First-principles data

Compound & Symmetry & Method & Remark & Formation energy referenced to the Cmcm phases of YWN$_3$ and LaWN$_3$ [meV atom⁻¹] \\
\hline
LaYW2N6 & Amm2 & hybrid DFT (HSE06) & doubtful: it includes the strain energy of another functional's geometry & 18.37 \\